| crystal | system | functional | remark | result |
|---|---|---|---|---|
| methylated amorphous SiO2 (a model of SiOCH), with 2.8 Si-CH3 and 1.4 OH per nm² | reaction O-[C4H12NSi]* + MoCl5 → O-MoCl4* + [C4H12NSi]Cl at a full inhibitor layer of bis(dimethylamino)dimethylsilane (bound by SiMe2(NMe2)2 + H* → SiC4H12N* + C2H7N; 0.7 per nm²), 1.45 nm² cell, gas at 10 Pa | transition-state theory on HSE06-D3(BJ)//r2SCAN+rVV10 | not checked against measurements; its electronic state is in doubt; one patch of a glass that a learned potential made; the adsorbed precursor is ionized, so this holds only at about one per cell; the slab may have a lower form; with estimated vibrations | lg(k/s⁻¹) for the reaction starting from the adsorbed state, 400 °C -9.8 |
| amorphous Al2O3 film surface with an areal OH density of 7.2/nm² | reaction O-H* + acetone → O-(acetone·H)*, supercell area 1.11 nm², p_gas = 10 Pa | transition-state theory on rev-vdW-DF2//r2SCAN+rVV10 | this method missed its lab check on sticking probabilities; includes a surface proton's move; one patch of a glass that a learned potential made; the slab has a lower form; with estimated vibrations | lg(k/s⁻¹) for the reaction starting from the adsorbed state, 250 °C 1.8 |
| Ru (0001), bare | reaction [C2F3O2]* + HfCp(NMe2)3 → NMe2* + [C2F3O2]Hf(C5H5)(NMe2)2* (HfCp(NMe2)3 = (cyclopentadienyl)tris(dimethylamido)hafnium) at a full inhibitor layer of CF3COOH (bound by CF3COOH → C2O2F3* + ½ H2; 6.3 per nm²), less one molecule per cell,, supercell area 1.57 nm², p_gas = 10 Pa | transition-state theory on optB88-vdW//r2SCAN+rVV10 | not checked against measurements; from a constrained structure, not a true saddle; the adsorbed precursor is ionized, so this holds only at about one per cell; with estimated vibrations | lg(k/s⁻¹) for the reaction starting from the adsorbed state, 250 °C -35.8 |
| a-Si3N4 with 4.3 NH2/nm² and 4.3 NH/nm² | reaction [C5H7O2]* + MoCl5 → Cl* + [C5H7O2]MoCl4 at a full inhibitor layer of acetylacetone (enol) (bound by Hacac + NH2* → C5H7O2* + NH3; 3.4 per nm²), less one molecule per cell,, supercell area 1.16 nm², p_gas = 10 Pa | transition-state theory on rev-vdW-DF2//r2SCAN+rVV10 | not checked against measurements; its edge-sharing tetrahedra may be unusually reactive; one patch of a glass that a learned potential made; the slab has a lower form; with estimated vibrations | lg(k/s⁻¹) for the reaction starting from the adsorbed state, 400 °C -10.9 |